DFT results

PBEsol (partly with r²SCAN force constants) + T-matrix and Boltzmann transport predicts that substitutional Pb on the Zn site in wurtzite zinc oxide (charge state 0, defect concentration 1×10²⁰ cm⁻³, T = 300 K, within the RTA) (remark: the same calculation in r2SCAN missed its lab check) has a phonon frequency (below which 50% of the heat is carried) of 2.7 THz and a phonon mean free path (below which 50% of the heat is carried) of 38 nm.

PBEsol (partly with r²SCAN force constants) + T-matrix and Boltzmann transport gives Mg on Si's site in zinc-blende GeSi [F-43m] (ordered model, neutral, 2 unpaired electrons, 1e20 defects/cm³, 300 K, relaxation-time approximation) (remark: the same calculation in r2SCAN missed its lab check; leaves out scattering by the defect's spin or reorientation; the change in the bonds probably reaches beyond the atoms calculated; rough, as its electronic state depends on the k-points; the real, disordered material conducts heat much less well) a phonon frequency (below which 50% of the heat is carried) of 1.2 THz and a phonon mean free path (below which 50% of the heat is carried) of 890 nm.